{"formula": "H4NiPdS2O10", "sg": "P-1", "xc": "PBE", "remark": "doubtful", "hole effective mass m_h* harmonically averaged over directions [m₀]": 3.164}
{"formula": "TiHfZrSr3O9", "sg": "Amm2", "xc": "r2SCAN", "hole effective mass m_h* harmonically averaged over directions [m₀]": 1.426}